Calculated properties

* α-Mg3Bi2 (space group P-3m1): r2SCAN+rVV10 V/N 27.6 Å³/atom